Crystal	Symmetry	Theory	Remark	Alloy formation enthalpy from the Fm-3m parent compounds Mg6GeO8 and Zn6GeO8 [meV/atom]
GeMgO8Zn5	#71	PBE0	doubtful: it includes the strain energy of another functional's geometry	-0.785